DFT results

the reaction TaNF2* → TaF2* + N* on N-terminated ε-TaN(10-11)
functional: optB88-vdW//rev-vdW-DF2
remark: the same calculation in rev-vdW-DF2 missed its lab check; the saddle has no imaginary mode on a rigid slab
activation barrier from the adsorbed reactant: 1.38 eV

Rh [Fm-3m], jump of one solute Cu atom into a neighboring Rh vacancy, 2.69 Å jump with fractional vector 0, 0.5, 0.5
functional: GGA-PBEsol
remark: not checked against measurements
energy barrier: 0.94 eV

the aqueous cleavage of the Mo-O bond of MoO2(OH)-OMoO2OH (a cluster model of MoO3) by acid hydrolysis with H3O⁺, 3 further explicit waters, etchant at 1 mol/L, hydrolysis
functional: B3LYP-D4/C-PCM
remark: this method missed its lab check; rough, as its top isn't a saddle; probably too high, as the hydronium must stay beside the bond; the metal has fewer neighbors than in many solids, so may react far more easily than its film; the metal may hold too few waters; ωB97M-V's barriers on metals are below measured ones; forms with a further bridge, which can be much lower, were left out
Gibbs energy rise at 25 °C (between the two points that set ωB97M-V's barrier): 34.0 kJ/mol

cubic Ir [Fm-3m], N atoms randomly occupying interstitial sites, concentration of 12.0 per 100 host sites
functional: GGA-PBEsol
density: 21.1 g/cm³
volume change from the perfect crystal with as many sites (uncertain by 0.5 points or more): 8.5 %

MgF2(110), reaction Mg* + 2 F* + Hacac(g) → Mg vacancy + MgF(acac)(g) + HF(g) at a top Mg atom (originally bonded to 5 F), A = 1.58 nm² per surface cell
functional: ωB97M-V//r²SCAN+rVV10
remark: r2SCAN+rVV10 missed its lab check on which materials etch
overall reaction energy per atom removed: 5.05 eV

LaF3 bulk phase [P-3c1], etch reaction LaF3(s) + 2 Hacac(g) → LaF(acac)2(g) + 2 HF(g)
functional: r²SCAN+rVV10
overall reaction energy per atom removed: 3.96 eV

cyclo[C(C(C)(CH2))CCHC(CH2)CHCH] adsorbed on Ru(10-15)
functional: rev-vdW-DF2
net Bader charge on the adsorbate: -1.47 e
work function change on adsorption (one adsorbate per 1.69 nm²): -0.44 eV
highest harmonic wavenumber of the adsorbate: 3068 cm-1

borophosphosilicate glass with three B and two P to 14 Si (modelled as Si28B6P4O75), one Ar atom, at one cell's lowest site, centred 3.11 Å from the nearest atom of the undisturbed glass, closest contact Ar to O 3.14 Å
functional: PBE0-D3(BJ) on r²SCAN+rVV10 geometries
remark: not checked against measurements; the glass is a bond-switching model
solution energy (from the free gas, negative if bound): -0.17 eV

gaseous Cl2O, name: dichlorine monoxide
functional: binary-encounter-Bethe (BEB) theory on Hartree-Fock orbitals with an ωB97M-V threshold
remark: not checked against measurements
electron energy at the peak of the ionization cross section: 80 eV

gaseous SbF4⁻, anion of: antimony tetrafluoride
functional: ωB97M-V//ωB97X-D3(BJ)
ground-state spin multiplicity: 1

a-InGaZnO (In:Ga:Zn = 1:3:2), Zn atom (bonded to 4 O; to 5 O without the defect; 3.99 Å from the defect) at an O vacancy (charge 0; the missing O was bonded to 2 In and 1 Ga; nearest metals Ga at 1.6 Å, In at 1.7 Å, In at 2.2 Å, Zn at 2.7 Å and Ga at 2.7 Å)
functional: LAK on r²SCAN geometries
remark: such values missed their lab check; a learned potential made the glass
quadrupole coupling C_Q of ⁶⁷Zn: -23.8 MHz

C adsorbed on free-standing single-layer InSe
functional: rev-vdW-DF2
remark: the same atoms are lower as another defect; such values missed their lab check
transition level above valence band (+2/+1): -0.94 eV
transition level below conduction band (+2/+1): 2.41 eV
transition level relative to the vacuum level (+2/+1): -7.10 eV
transition level above valence band (+1/0): 0.30 eV
transition level below conduction band (+1/0): 1.16 eV
transition level relative to the vacuum level (+1/0): -5.85 eV

amorphous In-Ga oxide (In:Ga = 1:1), In atom (bonded to 5 O at 2.10 to 2.15 Å), defect-free, quenched sample 2
functional: r²SCAN with semicore states
remark: such values missed their lab check, which had only other elements; a learned potential made the glass
quadrupole coupling C_Q of ¹¹⁵In: -164 MHz

antipolar orthorhombic ZrO2 (space group Pbca) with an anion-site N fraction of 3.12% and a compensating O-site vacancy fraction of 1.56%, no applied stress or strain, modeled with a Zr32O61N2 cell
functional: r²SCAN
remark: not checked against measurements
shortest edge of the pseudocubic cell: 5.052 Å
middle edge of the pseudocubic cell: 5.118 Å
longest edge of the pseudocubic cell: 5.266 Å

orthorhombic ordered Hf0.5Zr0.5O2 [Cmmm], Hf-site Al
functional: DD-RSH-CAM
remark: this method missed its lab check on levels
zero phonon line (electron capture at charge 0): 4.82 eV
relaxation energy (electron capture at charge 0): 1.75 eV
mean phonon energy (electron capture at charge 0): 53 meV
lower bound on the Huang Rhys factor (electron capture at charge 0): 33.0
classical barrier to nonradiative capture (electron capture at charge 0): 1.34 eV
emission peak if radiative (electron capture at charge 0): 3.07 eV

electron-impact fragmentation of MoF5Cl gas into the cation MoF4Cl⁺ and the atomic anion F⁻
functional: r²SCAN-D4//ωB97X-D3(BJ)
remark: not checked against measurements
thermochemical threshold energy at 0 K: 9.97 eV

substitutional F on the O site in amorphous Ga-Zn-O (Ga:Zn = 5:1), at an O position whose bonds measured 1.90 and 1.92 Å to Ga and 2.01 and 2.12 Å to Zn before the defect was created
functional: HISS
remark: a learned potential made the glass; not checked against measurements; one site in one model
reaction energy of filling the O vacancy (negative if favourable) (from ½F2, charge 0 when empty and +1 when filled, Fermi level at the conduction band minimum): -3.61 eV
reaction energy of filling the O vacancy (negative if favourable) (from ½F2, charge +2 when empty and +1 when filled, Fermi level at the conduction band minimum): -6.19 eV

HfO2 [Pca21], C on O's site next to Ti on Hf's site, charge -2, at a 4-fold site of O, C1 symmetry, local vibrational mode: the only one, mainly a stretch of Ti-C
functional: HSE06 at r²SCAN's lattice
remark: its lab check passed, but had no case like this
harmonic wavenumber: 918 cm-1

GaAs(110), with one OH on each top Ga and one H on each top As, etch step *AsH + HF(g) → F (on 1 Ga) + *AsH-H (HF splitting its H-F bond), 1.35 nm² cell
functional: transition-state theory on rev-vdW-DF2//r²SCAN+rVV10
remark: not checked against measurements; a higher saddle may lie on the way; the surface is metastable, as it has a lower form
log10 of the rate of crossing the barrier in s⁻¹ (from the gas at 1 Torr, per free site, 250 °C): -5.9
log10 of the rate of crossing the barrier in s⁻¹ (from the gas at 1 Torr, per free site, 600 °C): -2.7
log10 of the rate constant of crossing the barrier in s⁻¹ (from the adsorbed state, 25 °C): -15.2
log10 of the rate constant of crossing the barrier in s⁻¹ (from the adsorbed state, 250 °C): -3.4
log10 of the rate constant of crossing the barrier in s⁻¹ (from the adsorbed state, 600 °C): 2.8

α-quartz SiO2, vacancy on the O sublattice next to a vacancy on the Si sublattice, in the q = 0 charge state
functional: r²SCAN
remark: such values missed their lab check; the pair came apart as it relaxed
initial-state O 1s binding-energy shift from the perfect crystal (one atom 3.2 Å from the defect's centre): 0.04 eV
initial-state O 1s binding-energy shift from the perfect crystal (one atom 3.6 Å from the defect's centre): -0.09 eV
initial-state O 1s binding-energy shift from the perfect crystal (one atom 3.7 Å from the defect's centre): 0.27 eV
initial-state O 1s binding-energy shift from the perfect crystal (one atom 5.0 Å from the defect's centre): 0.02 eV
initial-state O 1s binding-energy shift from the perfect crystal (one atom 5.1 Å from the defect's centre, the lower in value of 2 sorts there): -0.08 eV
initial-state O 1s binding-energy shift from the perfect crystal (one atom 5.1 Å from the defect's centre, the higher in value of 2 sorts there): 0.14 eV

amorphous InGaZnO4 of low density (4.75 g/cm³), In atom (bonded to 5 O; 3.28 Å from the defect) at an O vacancy holding two H (charge +2; as one H on metal and a hydroxyl; the missing O was bonded to 2 In and 1 Ga; nearest metals Ga at 1.7 Å, In at 2.0 Å, In at 2.3 Å, In at 3.6 Å and Zn at 4.6 Å)
functional: LAK on r²SCAN geometries
remark: such values missed their lab check, which had only other elements; a learned potential made the glass
quadrupole coupling C_Q of ¹¹⁵In: -313 MHz

cubic Al [Fm-3m], free-standing (111) slab, 0.69 nm thick,, 3-layer slab
functional: r²SCAN
remark: this method missed its lab check on elements' work functions
work function: 3.88 eV

gas-phase reaction BMe → B + Me
functional: PBE0-D3(BJ)
B-C distance to the leaving ligand in the reactant: 1.530 Å
total Wiberg-Mayer bond order to the leaving ligand: 1.16
relaxed force constant of the bond that breaks: 381 N/m
Bader charge on the leaving ligand in the reactant: -0.74 e
electronic dissociation energy to unrelaxed fragments: 424 kJ/mol

isolated O⁰–Na⁰ atom pair, lowest electronic state found, head-on collision, vs. center-of-mass energy
functional: scalar-relativistic CCSD(T)
remark: not checked against measurements
distance of closest approach (at 3000 eV): 0.1641 Å